Computed values

Measurements on unstrained GaF3 (R-3c) find a band gap of 9.8 eV. When gallium(III) fluoride (GaF₃) (space group R3̄c, #167) (at the lattice parameters of AlF₃) is calculated with HSE06@PBE, the computed band gap E_g is 7.2 eV.

We ran PBE+D3(BJ) on PbTiN2 (space group P3m1) and found that its lowest zone-centre optic mode frequency (negative when imaginary) is 82.17 cm^-1.